{"formula": "Ge₄Ir", "sg": "P3₁21, trigonal", "case": "Niᵢ", "xc": "r²SCAN", "binding energy of an extra nickel atom to the host lattice [eV]": -0.40, "relaxation volume of one Ni interstitial [Å^3]": 9.5, "change in the cell's net magnetic moment due to a single nickel interstitial [μB]": 0.00}
{"formula": "SiTaTi", "sg": "Fddd, orthorhombic", "case": "Niᵢ", "xc": "revTPSS", "binding energy of an extra nickel atom to the host lattice [eV]": -2.09, "relaxation volume of one Ni interstitial [Å^3]": 11.5, "change in the cell's net magnetic moment due to a single nickel interstitial [μB]": 0.00}
{"formula": "Nb₄O₅", "sg": "P4₂/nmc, tetragonal", "case": "Niᵢ", "xc": "BEEF-vdW", "binding energy of an extra nickel atom to the host lattice [eV]": -3.19, "relaxation volume of one Ni interstitial [Å^3]": 9.2, "change in the cell's net magnetic moment due to a single nickel interstitial [μB]": 0.00}
{"formula": "Fe₂Pt", "sg": "I4₁/amd, tetragonal", "case": "Niᵢ", "xc": "r²SCAN", "remark": "with the framework broken", "binding energy of an extra nickel atom to the host lattice [eV]": -1.70}
{"formula": "ordered W₀.₅Mo₀.₅", "sg": "Fd-3m, cubic", "case": "Niᵢ", "xc": "r²SCAN", "binding energy of an extra nickel atom to the host lattice [eV]": -6.13, "relaxation volume of one Ni interstitial [Å^3]": 18.0, "change in the cell's net magnetic moment due to a single nickel interstitial [μB]": 0.00}
{"formula": "C₃Sc₄", "sg": "I-43d, cubic", "case": "Niᵢ", "xc": "r²SCAN", "remark": "with the framework broken", "binding energy of an extra nickel atom to the host lattice [eV]": -2.52}
{"formula": "TaW₃", "sg": "Immm, orthorhombic", "case": "Niᵢ", "xc": "r²SCAN", "binding energy of an extra nickel atom to the host lattice [eV]": -6.10, "relaxation volume of one Ni interstitial [Å^3]": 19.0, "change in the cell's net magnetic moment due to a single nickel interstitial [μB]": 0.00}
{"formula": "Bi₃Sc₄Te", "sg": "Cmmm, orthorhombic", "case": "Niᵢ", "xc": "r²SCAN+rVV10", "binding energy of an extra nickel atom to the host lattice [eV]": 0.08, "relaxation volume of one Ni interstitial [Å^3]": 9.0, "change in the cell's net magnetic moment due to a single nickel interstitial [μB]": 0.00}
{"formula": "C₃HfZr₂", "sg": "P-3m1, trigonal", "case": "Niᵢ", "xc": "r²SCAN", "binding energy of an extra nickel atom to the host lattice [eV]": -4.30, "relaxation volume of one Ni interstitial [Å^3]": 14.6, "change in the cell's net magnetic moment due to a single nickel interstitial [μB]": 0.00}
{"formula": "IrO₁₂Sc₆", "sg": "R-3, rhombohedral", "case": "Niᵢ", "xc": "r²SCAN", "binding energy of an extra nickel atom to the host lattice [eV]": 0.55, "relaxation volume of one Ni interstitial [Å^3]": 4.8, "change in the cell's net magnetic moment due to a single nickel interstitial [μB]": 2}
{"formula": "NaGaO2", "sg": "Pbca", "case": "interstitial Ni", "xc": "r²SCAN", "binding energy of an extra nickel atom to the host lattice [eV]": -2.95, "relaxation volume of one Ni interstitial [Å^3]": 9.5, "change in the cell's net magnetic moment due to a single nickel interstitial [μB]": 0.00}
{"formula": "Sc2ZnN", "sg": "Cmcm", "case": "interstitial Ni", "xc": "r²SCAN", "binding energy of an extra nickel atom to the host lattice [eV]": -0.27, "relaxation volume of one Ni interstitial [Å^3]": 8.5, "change in the cell's net magnetic moment due to a single nickel interstitial [μB]": 0.00}
{"formula": "MgCdTe2", "sg": "P-4m2", "case": "interstitial Ni", "xc": "r²SCAN+rVV10", "binding energy of an extra nickel atom to the host lattice [eV]": -1.94, "relaxation volume of one Ni interstitial [Å^3]": 1.2, "change in the cell's net magnetic moment due to a single nickel interstitial [μB]": 0.00}
{"formula": "wolframite-type ScNbO4", "sg": "P2/c", "case": "interstitial Ni", "xc": "r²SCAN", "binding energy of an extra nickel atom to the host lattice [eV]": -3.38, "relaxation volume of one Ni interstitial [Å^3]": 7.3, "change in the cell's net magnetic moment due to a single nickel interstitial [μB]": 0.00}
{"formula": "GePtY₂", "sg": "P2₁/m, monoclinic", "case": "Niᵢ", "xc": "r²SCAN", "binding energy of an extra nickel atom to the host lattice [eV]": -0.88, "relaxation volume of one Ni interstitial [Å^3]": 8.1, "change in the cell's net magnetic moment due to a single nickel interstitial [μB]": 0.00}
{"formula": "ZnIn2GeN4", "sg": "I-42m", "case": "interstitial Ni", "xc": "r²SCAN", "remark": "with the framework broken", "binding energy of an extra nickel atom to the host lattice [eV]": -2.30}
{"formula": "BPd₅", "sg": "P2₁/c, monoclinic", "case": "Niᵢ", "xc": "r²SCAN", "binding energy of an extra nickel atom to the host lattice [eV]": -2.51, "relaxation volume of one Ni interstitial [Å^3]": 18.0, "change in the cell's net magnetic moment due to a single nickel interstitial [μB]": 1.82}
{"formula": "CuGa₅O₈", "sg": "F-43m, cubic", "case": "Niᵢ", "xc": "r²SCAN", "remark": "with the framework broken", "binding energy of an extra nickel atom to the host lattice [eV]": -3.02}
{"formula": "ZnHfN2", "sg": "P3m1", "case": "interstitial Ni", "xc": "r²SCAN", "binding energy of an extra nickel atom to the host lattice [eV]": -1.62, "relaxation volume of one Ni interstitial [Å^3]": 5.2, "change in the cell's net magnetic moment due to a single nickel interstitial [μB]": 0.00}
{"formula": "C₄O₃Zr₈", "sg": "C2/m, monoclinic", "case": "Niᵢ", "xc": "r²SCAN", "binding energy of an extra nickel atom to the host lattice [eV]": -1.10, "relaxation volume of one Ni interstitial [Å^3]": 9.9, "change in the cell's net magnetic moment due to a single nickel interstitial [μB]": 0.00}
{"formula": "ordered TiGe₀.₅Si₁.₅", "sg": "C222₁, orthorhombic", "case": "Niᵢ", "xc": "r²SCAN", "binding energy of an extra nickel atom to the host lattice [eV]": -0.40, "relaxation volume of one Ni interstitial [Å^3]": 16.7, "change in the cell's net magnetic moment due to a single nickel interstitial [μB]": 0.00}
{"formula": "Mg₂Te₃Zn", "sg": "Cc, monoclinic", "case": "Niᵢ", "xc": "r²SCAN+rVV10", "binding energy of an extra nickel atom to the host lattice [eV]": -1.75, "relaxation volume of one Ni interstitial [Å^3]": 1.9, "change in the cell's net magnetic moment due to a single nickel interstitial [μB]": 0.00}
{"formula": "FeGa", "sg": "R-3m, rhombohedral", "case": "Niᵢ", "xc": "r²SCAN", "binding energy of an extra nickel atom to the host lattice [eV]": -0.52, "relaxation volume of one Ni interstitial [Å^3]": 12.7, "change in the cell's net magnetic moment due to a single nickel interstitial [μB]": 0.31}